Calculated properties

formula & space group & method & result \\
\hline
CuCaBaF$_6$ & Imma & r2SCAN & electron effective mass along [001] 48 mₑ \\
Co$_2$Y$_2$Si$_2$C & C2/m & r2SCAN & Y 4d partial density of states at the Fermi level per eV per Y atom 0.58; Co 3d partial density of states at the Fermi level per eV per Co atom 0.72; Si 3p partial density of states at the Fermi level per eV per Si atom 0.24; C 2p partial density of states at the Fermi level per eV per C atom 0.24 \\
Ag2WO2F4 & Pbcn & r2SCAN & ⟨q$_{Bader}$⟩(Ag) 0.82 e; ⟨q$_{Bader}$⟩(W) 3.19 e; ⟨q$_{Bader}$⟩(O) -0.99 e; ⟨q$_{Bader}$⟩(F) -0.71 e \\
AlZn$_2$Sc & Amm2 & r2SCAN & Zn–Al nearest-neighbor distance 2.72 Å; shortest Zn–Zn distance 2.76 Å; Sc–Zn nearest-neighbor distance 2.79 Å \\